Compound & Case & Theory & Remark & Ga 2p3/2 XPS peak position on a binding-energy scale zeroed at the adsorbate-free surface's vacuum level and calibrated with one measured line [eV] \\
\hline
clean a-InGaZnO$_4$ slab & surface Ga atom (bonded to 3 O, and to C of the adsorbate; 1.8 Å below the adsorbate-free surface's top heavy atom) beside intact adsorbed CO, coverage 0.86 per nm² & r²SCAN ΔSCF on r²SCAN+rVV10 geometries & its lab check passed, but had no case like this; one small patch, and a learned potential made the glass; its calibration, in a metal, may not carry over; a bond of the surface opens & 1122.87 \\